{"compound": "bixbyite indium sesquioxide", "system": "Ir_In, charge +1, spin 1/2, on the In site with 6 O at a mean 2.18 Å, about Ci symmetry, nucleus: In with 6 O at 2.13 to 2.24 Å, 3.35 Å from the atom with the most spin, mean of 2 alike", "method": "DD-PBE0 on HSE06 geometries", "quadrupolar coupling constant CQ of ¹¹⁵In [MHz]": 136, "net unpaired spin inside the atomic Voronoi polyhedron [electrons]": -0.001}